{"compound": "Y3AlC", "space_group": "Pm-3m", "method": "DFT (r2SCAN)", "magnetic moment [μB per atom]": 0.00}
{"compound": "FeNbMoO7", "space_group": "R3", "method": "DFT (r2SCAN)", "average volume per atom [Å³/atom]": 19.6}
{"compound": "Ni2FeTaO6", "space_group": "No. 146", "method": "r2SCAN+rVV10", "formation energy [eV/atom]": -2.01}
{"compound": "Li3BiO4", "space_group": "No. 139", "method": "DD-r2SCANH with spin-orbit coupling", "E_g^dir − E_g (DD-r2SCANH) [eV]": 0.25}
{"compound": "RbSbO3", "space_group": "No. 201", "method": "r2SCAN+rVV10", "crystal density [g cm⁻³]": 5.55, "formation energy with respect to competing phases [meV per atom]": -57, "atomisation energy per atom [eV/atom]": 4.24}
{"compound": "RbNa2I3", "space_group": "No. 164", "method": "DFT (PBE)", "magnetic moment [μB per atom]": 0.00}
{"compound": "La12Ni2Sn3", "space_group": "No. 139", "method": "DFT (r2SCAN)", "largest local moment [Bohr magnetons]": 0.12, "volume magnetization μ_0M [T]": 0.05, "abs((N_↑ − N_↓)/(N_↑ + N_↓)) at E_F [%]": 18, "energy change from FM to the most stable non-FM ordering [meV per magnetic atom]": 3}
{"compound": "K2Fe5O8", "space_group": "P-3", "method": "r2SCAN+U", "average volume per atom [Å³/atom]": 16.3}